Relaxed structures from a DFT study of Co on B's site in BN (F-43m)

They can include metastable forms and reference structures, such as a clean host or a free molecule. Learned potentials proposed many of the starting structures, and made any amorphous part.

A periodic cell (B107CoN108, net moment 2 μB), relaxed in HSE06:
216
Lattice="0 10.8294 0 -10.8294 0 0 0 0 10.8294" pbc="T T T"
B -7.213 0.001 0
Co -0.023 0.025 0.022
B -8.981 1.839 0.018
B -7.204 3.624 0.001
B -5.415 5.415 0
B -7.211 7.212 0
B -3.624 7.204 0.002
B -0.001 7.217 0
B -8.999 9.003 0.001
B -5.414 9.022 -0.001
B -1.842 8.986 0.022
N -6.313 0.904 0.903
N -2.707 0.895 0.896
N -8.087 2.74 0.906
N -4.511 2.708 0.901
N -0.895 2.702 0.895
N -9.924 4.513 0.902
N -6.309 4.519 0.903
N -2.708 4.511 0.901
N -8.119 6.316 0.903
N -4.519 6.308 0.903
N -0.904 6.314 0.903
N -9.929 8.117 0.904
N -6.315 8.118 0.903
N -2.742 8.086 0.906
N -8.113 9.928 0.906
N -4.514 9.923 0.903
N -9.766 1.018 1.024
N -1.031 9.774 1.03
B -8.98 0.018 1.842
B -10.802 1.829 1.832
B -7.203 1.813 1.813
B -3.608 1.803 1.802
B -9.013 3.622 1.81
B -5.41 3.612 1.805
B -1.802 3.607 1.802
B -10.828 5.413 1.805
B -7.215 5.417 1.806
B -3.612 5.41 1.805
B -9.023 7.217 1.807
B -5.416 7.215 1.807
B -1.814 7.204 1.813
B -7.214 9.022 1.807
B -3.623 9.013 1.811
B -0.022 8.986 1.841
B -5.413 10.828 1.806
B -1.836 10.8 1.835
N -8.085 0.906 2.741
N -4.512 0.902 2.708
N -0.897 0.895 2.706
N -9.917 2.731 2.731
N -6.308 2.712 2.711
N -2.705 2.704 2.704
N -8.116 4.518 2.711
N -4.511 4.511 2.708
N -0.902 4.511 2.707
N -9.925 6.313 2.71
N -6.317 6.316 2.709
N -2.712 6.308 2.712
N -8.121 8.121 2.708
N -4.519 8.115 2.712
N -0.907 8.086 2.741
N -9.926 9.926 2.713
N -6.313 9.925 2.711
N -2.736 9.918 2.735
B -7.203 0.002 3.624
B -9.012 1.811 3.622
B -5.41 1.806 3.611
B -1.803 1.803 3.607
B -10.825 3.619 3.618
B -7.214 3.613 3.612
B -3.608 3.608 3.608
B -9.021 5.417 3.612
B -5.414 5.414 3.61
B -1.806 5.41 3.611
B -7.219 7.219 3.611
B -3.613 7.214 3.612
B -0.003 7.204 3.623
B -9.023 9.023 3.612
B -5.416 9.021 3.613
B -1.812 9.013 3.623
B -10.826 10.826 3.611
B -3.621 10.825 3.62
N -9.923 0.903 4.513
N -6.308 0.904 4.519
N -2.709 0.902 4.511
N -8.115 2.713 4.517
N -4.511 2.709 4.51
N -0.902 2.708 4.511
N -9.924 4.518 4.517
N -6.315 4.514 4.513
N -2.709 4.511 4.51
N -8.12 6.318 4.513
N -4.514 6.315 4.513
N -0.904 6.308 4.518
N -9.926 8.118 4.515
N -6.318 8.12 4.513
N -2.713 8.115 4.518
N -8.118 9.925 4.515
N -4.519 9.924 4.518
N -0.904 9.923 4.513
B -9.021 0 5.413
B -5.415 0 5.414
B -10.828 1.807 5.412
B -7.215 1.808 5.415
B -3.612 1.806 5.409
B -9.021 3.614 5.415
B -5.414 3.611 5.413
B -1.806 3.612 5.409
B -7.218 5.416 5.415
B -3.611 5.414 5.413
B 0 5.415 5.414
B -9.023 7.218 5.414
B -5.416 7.218 5.415
B -1.807 7.215 5.416
B -7.218 9.023 5.414
B -3.614 9.021 5.416
B 0 9.022 5.413
B -1.807 10.828 5.412
N -8.118 0.904 6.314
N -4.519 0.904 6.308
N -0.904 0.904 6.312
N -9.925 2.712 6.312
N -6.316 2.71 6.316
N -2.712 2.712 6.307
N -8.12 4.514 6.317
N -4.514 4.514 6.314
N -0.903 4.519 6.308
N -9.926 6.315 6.314
N -6.317 6.317 6.317
N -2.71 6.316 6.316
N -8.12 8.12 6.315
N -4.514 8.12 6.317
N -0.904 8.118 6.314
N -9.926 9.926 6.314
N -6.314 9.926 6.314
N -2.712 9.925 6.312
B -7.21 0.001 7.209
B -3.625 0.002 7.202
B 0 0.001 7.212
B -9.022 1.809 7.213
B -5.416 1.808 7.214
B -1.814 1.813 7.202
B -7.219 3.612 7.218
B -3.613 3.613 7.214
B -0.002 3.624 7.203
B -9.023 5.415 7.218
B -5.415 5.416 7.218
B -1.807 5.417 7.215
B -7.218 7.219 7.218
B -3.612 7.219 7.218
B -0.001 7.212 7.211
B -9.02 9.022 7.21
B -5.415 9.023 7.217
B -1.808 9.022 7.213
N -9.927 0.906 8.111
N -6.314 0.904 8.117
N -2.742 0.906 8.085
N -8.12 2.709 8.12
N -4.518 2.713 8.115
N -0.906 2.74 8.086
N -9.926 4.515 8.118
N -6.318 4.514 8.12
N -2.712 4.518 8.115
N -8.12 6.316 8.119
N -4.514 6.318 8.12
N -0.904 6.316 8.119
N -9.925 8.107 8.106
N -6.316 8.12 8.119
N -2.709 8.121 8.12
N -8.104 9.926 8.103
N -4.516 9.925 8.117
N -0.906 9.928 8.112
B -8.995 0.003 8.995
B -5.414 0 9.02
B -1.843 0.018 8.979
B -7.214 1.809 9.021
B -3.623 1.811 9.011
B -0.019 1.839 8.98
B -9.023 3.612 9.022
B -5.416 3.614 9.02
B -1.81 3.622 9.012
B -7.218 5.415 9.022
B -3.613 5.417 9.021
B 0 5.415 9.021
B -9.021 7.212 9.02
B -5.415 7.218 9.022
B -1.807 7.217 9.023
B -7.21 9.022 9.019
B -3.613 9.023 9.023
B -0.002 9.003 8.998
N -1.024 1.018 9.765
N -9.832 9.845 9.831
N -8.112 0.906 9.926
N -4.514 0.903 9.923
N -9.926 2.71 9.925
N -6.312 2.712 9.924
N -2.732 2.731 9.916
N -8.119 4.515 9.925
N -4.517 4.518 9.924
N -0.903 4.513 9.923
N -9.926 6.316 9.925
N -6.315 6.315 9.925
N -2.711 6.313 9.925
N -8.106 8.107 9.924
N -4.516 8.118 9.925
N -0.905 8.117 9.928
N -6.315 9.926 9.925
N -2.713 9.926 9.925
B -5.412 1.807 10.827
B -1.833 1.829 10.801
B -10.825 3.609 10.825
B -3.619 3.619 10.825
B -9.022 5.415 10.828
B -1.806 5.413 10.827
B -3.611 10.826 10.825
